Computed values

Within rVV10, PbMn2I6 (No. 12) is found to have a calculated band-gap energy of 1.21 eV.

CuAl3As2Se2 (No. 115) was studied in PBEsol, where its elastic Debye temperature θ_D equals 332.4 K.

Within MACE-MPA-0 (machine-learned potential), Ba2TaSnO6 (No. 123) is found to have an average volume per atom of 15.0 A^3/atom.

Bi3AlO (No. 221) was studied in HSE06, where its average volume per atom equals 23.6 A^3/atom.

Na2BeGeSe3S (No. 1) (-0.75% biaxial strain in the (001) plane) was studied in PBEsol, where its frequency of the lowest Γ-point optical mode (negative values denote imaginary frequencies) equals 61.61 cm^-1, its average ε_∞ equals 5.828 and its static refractive index n(0) averaged over directions equals 2.414.

AgYTe2 (R3m) was studied in r2SCAN, where its directionally averaged hole effective mass (harmonic mean) equals 0.384 m0.

LaInF6 (R-3) was studied in SevenNet-l3i5 (machine-learned potential), where its frequency of the lowest Γ-point optical mode (negative values denote imaginary frequencies) equals 42.27 cm^-1.

Within LDA, Mg2Zn2CdO5 (Cm) is found to have a directionally averaged hole effective mass (harmonic mean) of 1.196 m0 and an excess enthalpy over a mechanical mixture of Imm2 Mg2Zn3O5 and Imm2 Mg2Cd3O5 of 3.855 meV atom⁻¹.

HfRhPt (No. 194) was studied in PBEsol, where its frequency of the lowest Γ-point optical mode (negative values denote imaginary frequencies) equals 42.68 cm^-1, its phonon-limited basal-plane resistivity at 300 K equals 48.26 uOhm cm, its c-axis resistivity due to electron-phonon scattering at 300 K equals 38.89 uOhm cm, its electron-phonon mass enhancement parameter λ equals 0.518 and its electron mean free path at 300 K equals 4.163 nm.

TiZn (No. 129) (on the lattice of TiAg) was studied in r2SCAN, where its frequency of the lowest Γ-point optical mode (negative values denote imaginary frequencies) equals 94.73 cm^-1.

Within PBEsol, Sc6Co3IrSn2 (No. 107) is found to have a density of states N(E) averaged over approximately E_F ± 0.4 eV of 0.579 states/eV per atom, a spin polarization near E_F of 5.41 %, an arithmetic mean of the Voigt and Reuss shear moduli of 44.11 GPa, a VRH-averaged elastic modulus E of 115.1 GPa, a highest Gamma-point phonon wavenumber of the calculated cell of 280.0 cm^-1 and a maximum atom-resolved spin moment of 0.328 Bohr magnetons.

Within r2SCAN, CaPr2S3 (No. 164) is found to have a ΔH_f of -2.53 eV atom⁻¹.

CsSnGaF6 (No. 1) (-3.6% uniaxial strain along [001]) was studied in LDA, where its average volume per atom equals 16.5 A^3/atom.

Within PET-MAD-S 1.6 (machine-learned potential), BaPdZnGa (R3m) is found to have a ΔH_f of -0.57 eV atom⁻¹.

Within HSE06, HfZr4S10 (No. 12) is found to have a calculated minimum vertical band gap of 1.817 eV.

Within PBEsol, CsKNaSb (P-3m1) (-4.5% uniaxial strain along [11-20], other dimensions held) is found to have a calculated minimum vertical band gap of 0.517 eV.

Pb4Ge3Sn (No. 156) was studied in LDA, where its frequency of the lowest Γ-point optical mode (negative values denote imaginary frequencies) equals 18.67 cm^-1.

MgCdSe2 (No. 115) (-2.4% biaxial strain in the (001) plane) was studied in WC, where its E(ε) − E(0) equals 4.483 meV atom⁻¹ and its average of the two in-plane principal stresses (tension taken as positive) equals -1.079 GPa.

Within MACE-MPA-0 (machine-learned potential), Ba5Sb2OSe (No. 123) is found to have a bulk modulus B_0 of 32 GPa.

Zn5S4Te (No. 156) (-3% uniaxial strain along [1-100]) was studied in HSE12s, where its average volume per atom equals 21.4 A^3/atom.

Ti2SiGe (No. 10) was studied in N12 (remark: doubtful), where its mean Fermi velocity ⟨v_F⟩ equals 3.479 10⁵ m/s.

Within r²SCAN-L, WHf3S8 (No. 187) is found to have a density of states N(E) averaged over approximately E_F ± 0.4 eV of 0.241 states/eV per atom.

In3AlP3Sb (No. 25) (+3% biaxial strain in the (100) plane) was studied in PBEsol, where its average volume per atom equals 27.2 A^3/atom.

Within r2SCAN, ScLaYAg (P4mm) (remark: doubtful: it relaxed to a cell whose proportions differ from the given one's by over 8%) is found to have a basal-plane ρλ of 9.254 10⁻¹⁶ Ω m² and a ρλ product along [001] of 18.15 10⁻¹⁶ Ω m².